## α-cristobalite SiO2(101) with 4.9 single silanols per nm², band of the twist of CH2 bonded to C and Ru (mixed with the rock of CH2 bonded to C and Ru; 2 modes per cell) at the reacting site after the step O-H* + Ru(EtCp)(dmpd) → O-Ru(dmpd)* + EtCpH (dmpd = 2,4-dimethylpentadienyl), 1.6 nm² cell
r²SCAN+rVV10 results
remark: such values missed their lab check in r2SCAN+rVV10; the product may have lower forms
intensity-weighted average harmonic wavenumber: 851 cm⁻¹
harmonic frequency with H replaced by D: 626 cm⁻¹